DFT results

At the DFT (r2SCAN) level, Y3Ni2In3 (P-62m) shows a wavelength at the reflectance minimum of 390 nm and a reflectance at the dip of 45 %. At the DFT (r2SCAN) level, Pa$_2$Pt$_4$BeSi$_3$ (P$\bar{4}$m2, tetragonal) shows a wavelength at the reflectance minimum of 700 nm and a reflectance at the dip of 53 %. According to DFT (r2SCAN), CaBi$_3$O$_6$ (R$\bar{3}$, rhombohedral) has a wavelength at the reflectance minimum of 690 nm and a reflectance at the dip of 12 %. At the DFT (r2SCAN) level, Sc$_6$Ga$_2$ON (Fm$\bar{3}$m, cubic) shows a wavelength at the reflectance minimum of 570 nm and a reflectance at the dip of 46 %. According to DFT (r2SCAN), Sc$_4$AuC$_2$Sb (P$\bar{6}$m2, hexagonal) has a wavelength at the reflectance minimum of 740 nm and a reflectance at the dip of 38 %. According to DFT (r2SCAN), SrNi$_2$As$_2$ (I4/mmm, tetragonal) has a wavelength at the reflectance minimum of 400 nm and a reflectance at the dip of 27 %. According to DFT (r2SCAN), BaAg$_2$Ga$_2$ (I4/mmm, tetragonal) has a wavelength at the reflectance minimum of 550 nm and a reflectance at the dip of 58 %. According to DFT (r2SCAN), YPd$_2$Ag$_3$ (P6/mmm, hexagonal) has a wavelength at the reflectance minimum of 530 nm and a reflectance at the dip of 45 %. According to DFT (r2SCAN), Sc$_4$HfRh$_5$ (P4/mmm, tetragonal) has a wavelength at the reflectance minimum of 440 nm and a reflectance at the dip of 29 %. According to r2SCAN+rVV10, Zr2InBi2 (P4/mbm) has a wavelength at the reflectance minimum of 550 nm and a reflectance at the dip of 48 %. According to DFT (r2SCAN), HgTl (Pm$\bar{3}$m, cubic) has a wavelength at the reflectance minimum of 500 nm and a reflectance at the dip of 24 %. At the DFT (r2SCAN) level, Zr$_2$TiIr$_9$ (P4/mmm, tetragonal) shows a wavelength at the reflectance minimum of 690 nm and a reflectance at the dip of 48 %. At the DFT (r2SCAN) level, MgAuGa$_2$ (Cmcm, orthorhombic) shows a wavelength at the reflectance minimum of 600 nm and a reflectance at the dip of 61 %. At the DFT (r2SCAN) level, BaGaSn (P6$_3$/mmc, hexagonal) shows a wavelength at the reflectance minimum of 670 nm and a reflectance at the dip of 42 %. At the DFT (r2SCAN) level, LuCu$_6$O$_8$ (Fm$\bar{3}$m, cubic) shows a wavelength at the reflectance minimum of 540 nm and a reflectance at the dip of 19 %. According to DFT (r2SCAN), Y$_3$RuZn$_2$ (P4/mmm, tetragonal) has a wavelength at the reflectance minimum of 400 nm and a reflectance at the dip of 38 %.